Computed values

[PBEsol] pristine Cu(111), band of the symmetric Cu-O stretch of O bonded to three Cu (mixed with the antisymmetric Ru-O stretch of O bonded to three Cu and Ru; one mode per cell) at the reacting site after the step RuO4 → RuO3* + O*, 0.9 nm² cell (remark: such values missed their lab check in r2SCAN+rVV10; the product may have lower forms): harmonic vibrational frequency = 524 cm^-1
[LC-ωPBE-D3(BJ)/SMD//B3LYP-D4] aqueous cleavage of the Si-N bond of Si(OSi(OH)3)(OH)2-NHSiH3 (a cluster model of nitride with silica on it) by F⁻ with NH4⁺, 3 further explicit waters, etchant at 1 mol/L, its parts already together, associative path (remark: this method missed its lab check; in ωB97M-V/SMD it lies below a neighboring minimum, so is no barrier from that side): G(TS3, H transfer) − G(isolated reactants) at 25 °C = 26.3 kJ mol⁻¹, Gibbs free energy of the fourth transition state (Si-N bond cleavage) relative to the separated reactants at 25 °C = 34.7 kJ mol⁻¹
[rev-vdW-DF2] NH3 on Me-amd-precovered Ru(0001) (1.9 Me-amd/nm²), 1.59 nm² cell, Me-amd: N,N'-dimethylacetamidinate: minimum bond length from adsorbed-species nitrogen to surface ruthenium = 2.21 Å, maximum N-H bond length within the adsorbate = 1.03 Å
[HSE06 on r2SCAN geometries] amorphous Ga-Zn oxide (Ga:Zn = 1:1), Ga atom (bonded to 4 O; 3.85 Å from the defect) at interstitial H (charge -1; as H on metal; nearest metals Zn at 1.6 Å, Zn at 1.8 Å, Ga at 3.1 Å, Ga at 3.1 Å and Zn at 3.3 Å) (remark: such values missed their lab check; a learned potential made the glass; usually not the lowest form at this charge; the sign means little, as η is near 1): ⁷¹Ga quadrupolar coupling constant C_Q = -7.6 MHz
[PBEsol] individual Zr atom on the (110) surface of Rh: closest Rh separation at the diffusion saddle point (lowest-barrier hop) = 2.37 Å, adatom height at the transition state of the easiest hop, relative to the clean surface's outermost atom = 1.18 Å, Bader charge at the saddle point for the most favorable hop = 1.32 e, size of the adatom's Hirshfeld spin moment at the activated state of the easiest hop = 0.00 μB
[r2SCAN+rVV10] OH-covered bixbyite-type Y2O3(111) with 3.1 nm⁻² bridge-bonded OH, after one-for-one Br-for-OH exchange of 3.1 OH nm⁻², reaction OH(surface) + 1/2 Br2(g) → Br(surface) + 1/2 O2(g) + 1/2 H2(g), 1.94 nm² cell (remark: not checked against measurements): mean reaction energy between zero coverage and this coverage = 1.19 eV
[r2SCAN] In-Zn-O in the amorphous phase (In:Zn at. ratio 1:5), In atom (bonded to 4 O and 1 H; to 5 O without the defect; 1.82 Å from the defect) at an O vacancy holding one H (charge -1; as H on metal; the missing O was bonded to 1 In and 3 Zn; nearest metals Zn at 1.7 Å, Zn at 1.9 Å, In at 2.1 Å, Zn at 2.6 Å and Zn at 2.9 Å) (remark: such values missed their lab check, which had only other elements; a learned potential made the glass; it may ionize in a larger cell; metals trap two of the electrons, and in HSE06 such forms are almost never as stable as charge +1): ¹¹⁵In NQCC (C_Q) = -317 MHz, η (EFG) = 0.63
[r2SCAN] baddeleyite-type HfO2, complex of a Sr atom occupying a Hf lattice site and a Ta atom occupying a Hf lattice site (SrHf–TaHf), in its lowest form at each charge (remark: not checked against measurements): V_rel (q = -1, E_F = VBM) = 10.2 Å^3, relaxation volume of the defect with charge -1, electron chemical potential at the CBM = 9.3 Å^3, gradient of formation energy against tensile biaxial strain, (001) plane, charge -1, p-type limit (E_F at VBM) = -220 meV/%, dE^f/dε under [100] uniaxial tension, charge state -1, E_F = E_V = -104 meV/%
[r2SCAN molecular dynamics] bare (100) face of Ge with tilted dimers in p(2×2) periodicity, recoil ejection of Ge from the surface, kick 50° from the outward normal at a random open azimuth to the Ge atom, which has 3 Ge-Ge bonds to the surface and is outermost, 1.28 nm² cell at 0 K, one trajectory after a recoil of 11.08 eV: restoring force F acting on the recoiling Ge atom at 158.71 fs = 0.82 eV/Å, restoring force F acting on the recoiling Ge atom at 201.64 fs = 0.44 eV/Å
[a mean-field microkinetic model on r2SCAN+rVV10//rev-vdW-DF2 (worse than guessing on published processes)] thermal ALD of CoSi on Co/Si-terminated CoSi(100) from Co(iPr-dad)2, then SiHCl3, then H2, doses: 10 Pa for 2 s then 100 Pa for 10 s then 100 Pa for 10 s, with 5 s purges, iPr-dad: 1,4-diisopropyl-1,4-diazabutadiene (remark: this model missed its lab check; the model has no sink for the precursor's carbon, so any that stays limits growth; some by-products' volatility is assumed; the slab's lower magnetic state isn't used; no growth of CoSi, with solid Si3N4 favoured; that may be false, as this functional puts deposition too far uphill; the amount may depend on the film's assumed reach): net Si loading per cycle at T = 100 °C = 0.018 atoms/nm²
[r2SCAN on HSE06 geometries] alpha-quartz SiO2, complex of a C atom occupying an O lattice site and a Li interstitial (C_O–Li_i), charge 0, spin 1/2, about C1 symmetry, nucleus: Si with 3 O at 1.60 to 1.66 Å and 1 C at 1.86 Å, part of the defect, 1.86 Å from the atom with the most spin (remark: the isotropic part lacks core polarization): ²⁹Si isotropic hyperfine coupling constant = 43.9 MHz, ²⁹Si dipolar hyperfine coupling T (A∥ = a_iso + 2T) = -1.24 MHz
[r2SCAN-D4//ωB97X-D3(BJ)] gas-phase dissociative ionization e⁻ + SiF2(NMe2) → SiF2 + NMe2⁺ (rearranged) + 2 e⁻ (remark: not checked against measurements): E_th (thermochemical, 0 K) = 8.16 eV
[HSE06 ΔSCF on r2SCAN+rVV10 geometries] silicon (100) surface in the 2×1 reconstruction with one fluorine atom bonded to each dimer atom, Si atom (in SiH2; bonded to 2 H, and to F and Si of the surface) of reacted Si2H6 (split into H4Si (with no bond to the surface) and FH2Si (with F from the slab, on Si)), coverage 0.85 per nm² (remark: not checked against measurements; other products may be lower): chemical shift ΔE_b of the silicon 2p3/2 binding energy relative to silicon bonded to 3 hydrogen atoms and to silicon in Si2H6 vapour = 0.66 eV
[optB88-vdW//rev-vdW-DF2] reaction Ir(C2H4)2(Cp)* → Ir(C2H4)2* + (Cp)* on Ir(111) precovered with 3.7 NH per nm², 1.61 nm² cell (remark: the same calculation in rev-vdW-DF2 missed its lab check on clean surfaces' barriers; the layer has a lower arrangement that the search missed; the search may have missed a lower arrangement of the layer; a lower path, on which other bonds change too, may exist; the clean surface's value is doubtful; the saddle is mainly another motion than the bond's breaking; it binds differently on the clean surface): ΔE_TS relative to the clean surface (gas-phase reference for both) = 1.06 eV
[r2SCAN molecular dynamics] rearranged form of fluorinated wurtzite ZnO(10-10), with F, recoil ejection of ZnF from the surface, kick along the outward normal to the group ZnF as a whole with ligands that it shared with its neighbours, which has 3 Zn-F, 1 Zn-O and 1 F-Zn bonds to the surface and whose Zn lies 1.34 Å below the highest atom, 1.34 nm² cell at 0 K (remark: not checked against measurements): outward E_kin of ZnF2 after escape (estimate for 6.505 eV recoil) = 0.36 eV, outward E_kin of ZnF2 after escape (estimate for 6.863 eV recoil) = 0.53 eV, outward E_kin of ZnF2 after escape (estimate for 11.36 eV recoil) = 4.68 eV
[r2SCAN ΔSCF] In-Zn-O in the amorphous phase (In:Zn at. ratio 2:1), In atom (with a share of the trapped electrons; neighbours O at 2.08, 2.41, 2.41 and 2.45 Å; nearest metal In at 3.04 Å; 1.54 Å from the defect) at an O vacancy with one H 2.7 Å away (charge -1; as H on metal; the missing O was bonded to 3 In and 1 Zn; the metals nearest to the vacant site are In at 1.5 Å, In at 2.1 Å, Zn at 2.2 Å, In at 2.4 Å and In at 3.7 Å) (remark: not checked against measurements; a learned potential made the glass; it may ionize in a larger cell; metals trap two of the electrons, and in HSE06 such forms are almost never as stable as charge +1; without the cell's charged background, about 0.2 eV higher per unit of positive charge): In 3d binding energy relative to the average for indium in the defect-free film = -0.41 eV
[PBEsol + Kubo-Greenwood] RhSi in Pnma, antisite disorder, long-range order parameter 0.50, where 1 is ordered and 0 random, atoms at rest, averaged over directions (remark: not checked against measurements; the lattice partly rebuilt itself on relaxing; a cell changed shape, which a film might not allow; not fully relaxed): ρ_res = 250 micro-ohm cm
[DD-r2SCAN] β-Ga2O3, complex of a Hf atom occupying a Ga lattice site and a Ga vacancy defect (HfGa–VGa), in its lowest form at each charge (remark: not checked against measurements): relaxation volume of the defect with charge 0 = 4.4 Å^3
[r2SCAN] Ag substituting for W in amorphous W64B20N16, mean over sites (remark: not checked against measurements; a learned potential made the glass): energy of substitution with Ag and W chemical potentials taken from the bulk elements = 2.16 eV
[ωB97M-V//ωB97X-D3(BJ)] the reactant complex of the gas-phase oxidative addition Rh(acac)(CO) + PH3 → RhH(acac)(PH2)(CO), singlet; acac: acetylacetonate (remark: not checked against measurements): enthalpy minus the summed enthalpies of the isolated reactants, all at 298 K = -179.7 kJ mol⁻¹
[HSE06] As on Si's site near the interface of SiO2 on Si0.75Ge0.25(001) strained to Si, 1.2 Å into the amorphous SiO2 from interface 1, at a site bonded to 4 O (remark: one site in one model; includes a wider rearrangement of the stack; this method missed its lab check): vertical charge transition level above the Si0.75Ge0.25 VBM (charge +1 → 0) = 0.66 eV, Franck-Condon shift in the final state of the +1 → 0 charge transition = 0.33 eV, vertical charge transition level above the Si0.75Ge0.25 VBM (charge 0 → +1) = -0.05 eV, Franck-Condon shift in the final state of the 0 → +1 charge transition = 0.37 eV, total mass-weighted displacement, +1/0 = 3.9 amu^½ Å
[RPBE//rev-vdW-DF2] SiH3N(CH3)2* → SiH2N(CH3)2* + H* on Ni/Si-terminated NiSi(111) with 1.9 acac per nm², 1.54 nm² cell, acac: acetylacetonate (remark: the saddle has no imaginary mode on a rigid slab; it binds differently on the clean surface; the clean surface's cell may differ in width; the clean surface's value is doubtful): ΔE_TS relative to the clean surface (gas-phase reference for both) = 0.94 eV
[RPBE ΔSCF on r2SCAN+rVV10 geometries] bare Ta(110), F atom (bonded to 3 Ta of the surface) of reacted HF (split into F (on Ta) and H (on Ta)), coverage 0.81 per nm² (remark: its lab check passed, but had no case like this; other products may be lower): F 1s binding energy (referenced to the Fermi level, calibrated to one measured line) = 685.28 eV
[harmonic transition-state theory on RPBE//rev-vdW-DF2] *H2O → *OH + *H on (CH3)3CN*-precovered Mo(321), 3.0 (CH3)3CN* nm⁻², 1.67 nm² cell (remark: the layer rearranges into a lower form than its reference; the layer has a lower arrangement that the search missed; counts from the reactant's rearranged layer; the top may be too high, as its layer is in a higher form than the reactant's; the search may have missed a lower arrangement of the layer): log10(k_1/s⁻¹), forward step, T = 200 °C = 6.3, log10(k_1/s⁻¹), forward step, T = 300 °C = 7.4, log10(k_1/s⁻¹), forward step, T = 400 °C = 8.2